- 4H-SiC (space group P63mc, #186), Na on the Si site, at the 2a Wyckoff position with 4 C nearest neighbours, average distance 1.88 Å: DFT-HSE06 closest sodium–carbon distance, charge state -2 2.19 Å, Na off-site displacement, q = -2 0.07 Å